Computed values

Calculations on a 2D sheet of ordered WS1.5Se0.5 (uniaxially strained by +1% along a shortest lattice vector) with GGA-PBEsol (remark: doubtful) yield a valence band maximum below the vacuum level of 5.37 eV.

With PBEsol+SOC, we obtain for a 2D sheet of ScSbSe3 (remark: doubtful) a valence band maximum below the vacuum level of 5.00 eV.

With LDA, we obtain for a sheet of Bi2Te2Se a valence band maximum below the vacuum level of 5.52 eV.

With GGA-PBE, we obtain for a 2D sheet of CuF2 a valence band maximum below the vacuum level of 7.61 eV.

Calculations on a 2D sheet of TlGaTe2 with PBE+D3 (remark: doubtful) yield a valence band maximum below the vacuum level of 4.78 eV.

With GGA-PBE, we obtain for a 2D sheet of MoSSe (remark: doubtful) a valence band maximum below the vacuum level of 6.03 eV.

Calculations on a 2D sheet of CaSn3O4 (in-plane strain: +3%, biaxial) with GGA-PBE (remark: doubtful) yield a valence band maximum below the vacuum level of 4.94 eV.

With GGA-PBE, we obtain for a 2D sheet of CaHI a valence band maximum below the vacuum level of 6.83 eV.

Calculations on a 2D sheet of ZrSn3S8 with r²SCAN yield a valence band maximum below the vacuum level of 6.97 eV.

Calculations on a 2D sheet of SnPtS2Se2 (uniaxial strain of +1% in the sheet plane, transverse to the shortest primitive vector) with rev-vdW-DF2 (remark: doubtful) yield a valence band maximum below the vacuum level of 5.54 eV.

With GGA-PBEsol, we obtain for a 2D sheet of Hf2ZrS3Se3 (uniaxially strained by +1% along a shortest lattice vector) a valence band maximum below the vacuum level of 5.83 eV.

With revPBE, we obtain for a 2D sheet of ordered GaSe0.5S0.5 (in-plane strain: -2%, biaxial) (remark: doubtful) a valence band maximum below the vacuum level of 6.04 eV.